According to DFT (r2SCAN), Tb$_{2}$Cr$_{2}$C$_{3}$ (C2/m) has a volume per atom of 13.6 Å³/atom.

According to DFT (r2SCAN), Ti$_{2}$N$_{2}$F (I4/mmm) has a volume per atom of 10.5 Å³/atom.

According to r²SCAN+rVV10, Sc$_{2}$SiTe (R$\bar{3}$m) has a volume per atom of 22.9 Å³/atom.

According to DFT (r2SCAN), HfMn$_{6}$Sn$_{6}$ (P6/mmm) has a volume per atom of 18.7 Å³/atom.